The reaction Sn-O + H2O → Sn-OH + H-O of one molecule with one Sn-O bond in SnO2 (amorphous) (reacted state of a reactive Sn–O bond of 1.97 Å, one chosen for a low product, attacked Sn bound to 5 O, leaving O bound to 2 Sn, angle 142° to the bond) was studied in r2SCAN+rVV10 (remark: a learned potential made the glass; other bonds change too; the attacked bond doesn't fully break), where its Bader charge of the attacked Sn equals 2.58 e, its Bader charge of the leaving O equals -1.31 e, its Bader charge of the molecule's O equals -1.31 e and its Bader charge of the transferred H equals 0.65 e.